Task: estimate the PBE result for CoMnP (P-62m, hexagonal) (remark: doubtful).
Answer: spin polarisation near the Fermi level -50.53 %

Q: What does PBE give for Ru₂PS₂Br (P2₁, monoclinic) (remark: doubtful: it includes the strain energy of another functional's geometry)?
A: The energy of formation is -0.34 eV per atom.

Q: What does rigid-ion Morse (force field) give for SnGeSi₂O₈ (Imm2, orthorhombic) (at 10 GPa)?
A: The volume is 9.2 Å³ per atom.

Task: estimate the PET-OMAD-S (machine-learned potential) result for SnGe₃Te₄ (C2/m, monoclinic) (remark: without LO-TO splitting).
Answer: top optical phonon 150 cm⁻¹

Task: estimate the rev-vdW-DF2 result for PtTiTe₄ (P2/m, monoclinic).
Answer: lattice constant a 5.995 Å, lattice constant b 3.947 Å, lattice constant c 6.755 Å, density 7.825 g/cm³, mean distance to the nearest neighbour 2.736 Å and β of the conventional cell 90.49 °

Q: What does LDA give for aluminium oxide (Al₂O₃) (R-3, rhombohedral)?
A: The hole mass (harmonic mean over directions) is 2.004 m_e.

Q: What does GFN1-xTB (tight binding) give for InGaAlP3 (P3m1) (+3% shear strain between [0001] and [11-20])?
A: The energy relative to the unstrained cell is 1.864 meV/atom and the shear stress is 0.862 GPa.

Task: estimate the rev-vdW-DF2 result for In₄NI (P3m1, trigonal).
Answer: density of states within about 0.4 eV of the Fermi level 0.368 states/eV per atom

Task: estimate the PBEsol+D3(BJ) result for Ga₆P₅As (Pmm2, orthorhombic) (+1.6% biaxial strain in the (100) plane).
Answer: theoretical band gap 1.14 eV

Q: What does PBEsol+U give for SnSiO₄ (F-43m, cubic) (remark: doubtful)?
A: The hole mass (harmonic mean over directions) is 2.526 m_e.

In the lab, MnAu2Al (Fm-3m) shows a saturation moment per atom of 1.05 μB (L21, spontaneous magnetisation at 4.2 or 5 K).
Q: What does PBEsol give for MnAu2Al (Fm-3m)?
A: The net moment is 0.96 μB per atom.

Task: estimate the PET-OMat-S (machine-learned potential) result for Ga₃As₂Sb (P3m1, trigonal).
Answer: energy of formation -0.24 eV per atom